Task: estimate the r2SCAN+rVV10 result for anatase TiO2 (101) (bulk I41/amd, free-standing slab, 6 cation layers) (2×1 surface cell, unpassivated surfaces, 1 Al_Ti and 1 F_O co-doping per 39 Å² supercell, dopants in the next-to-outermost cation layer) (remark: not checked against measurements).
Answer: solution energy (taking up corundum and HF and giving off rutile TiO2 and H2O) -0.442 eV per Al and change on doping in the vacuum-level step (face near the dopants minus far face) 0.07 eV

Task: estimate the LDA on r2SCAN+rVV10 geometries result for an unsupported 6-cation-layer (010) slab cleaved from ferroelectric o-ZrO2 (Pca21) (Ps ∥ c, clean 2×1 surface supercell, 1 Al_Zr and 1 H_i per 54 Å² cell, placed in cation layer 2) (remark: not checked against measurements).
Answer: solution energy (taking up corundum and H2O and giving off monoclinic ZrO2) -0.464 eV per Al and change on doping in the vacuum-level step (face near the dopants minus far face) -0.15 eV